{"formula": "Si", "case": "substitutional Fe (Fe_Si), charge 0, spin 2, about Cs symmetry, nucleus: Si with 4 Si at 2.34 to 2.36 Å, 3.92 Å from the atom with the most spin, mean of 3 alike", "xc": "r2SCAN on HSE06 geometries", "remark": "the isotropic part lacks core polarization", "isotropic ²⁹Si hyperfine coupling a [MHz]": -5.68, "axial ²⁹Si hyperfine coupling b (A∥ = a + 2b) [MHz]": -1.06}